formula & system & theory & remark & bulk energy of the parent phase with respect to monoclinic P21/c bulk [meV per cation] \\
\hline
slab model of the tetragonal Hf₀.₅Zr₀.₅O₂ (101) surface (P42/nmc, free-standing, 3 cation layers) & indexed on a 3.6 × 3.6 × 5.2 Å cell, Hf and Zr in alternate planes, in-plane lattice relaxed, with areas as cut, bare & r2SCAN on r2SCAN+rVV10 geometries & not checked against measurements & 114.1 \\
slab model of the tetragonal HfO₂ (112) surface (P42/nmc, free-standing, 8 cation layers) & indexed with a = 3.6 Å, b = 3.6 Å, c = 5.2 Å, slab cell relaxed in plane, per-area values normalized to the as-cut area, no adsorbates & one-shot HSE06 on r2SCAN+rVV10 orbitals and geometries & not checked against measurements & 155.5 \\
a free-standing (011) film of 8 cation layers cut from polar orthorhombic (Pca21) ZrO2 & polar axis c, with 5 H2O taken up on each face per 38 Å² cell & one-shot HSE06 on r2SCAN+rVV10 orbitals and geometries & not checked against measurements & 62.4 \\